DFT results

Q: What does r2SCAN+rVV10 give for O₂ on non-crystalline Si₃N₄ with surface densities of 4.3 F and 4.3 NH per nm² (coverage 0.86 per nm², reacted: split into O (on N) and O (on Si), 1 O-O bond opened) (remark: not checked against measurements; one small patch, and a learned potential made the glass; the surface is metastable, as it has a lower form; other products may be lower)?
A: The reactive adsorption energy from the gas (negative if exothermic) is -0.25 eV.